Simulation summary

ordered In$_{0.5}$Ga$_{0.5}$N [P3m1] was studied in LDA, where its cell volume per atom equals 13 Å^3/atom.